* Cu3AgGe2S6 [P1, triclinic]: r²SCAN volume per atom 19.2 A^3/atom
* Ti5NbTa2C6 [Amm2, orthorhombic]: PET-OMAD-S (machine-learned potential) volume per atom 11.6 A^3/atom